DFT results

compound, space group, theory, result
Ba2ZnH6, P-3m1, r²SCAN+D4, static dielectric constant ε_0 15
YAgZn2, Fm-3m, r²SCAN+SOC, mean density of states in a window of roughly ±0.2 eV centred on E_F 0.344 states/eV per atom; average v_F 6.625 10⁵ m/s
Cr2GaB, P63/mmc, HSE06 hybrid DFT, mean density of states in a window of roughly ±0.2 eV centred on E_F 0.307 states/eV per atom; G_H 121.9 GPa; E_VRH 304.4 GPa; elastic modulus C11 318.7 GPa; elastic modulus C12 134.2 GPa; elastic modulus C13 148.3 GPa
BaRhZn2, R3m, PET-MAD-S 1.6 (machine-learned potential), G_H 20.93 GPa; E_VRH 55.59 GPa; elastic modulus C11 114.1 GPa; elastic modulus C12 54.38 GPa; elastic modulus C13 23.24 GPa; elastic modulus C33 75.96 GPa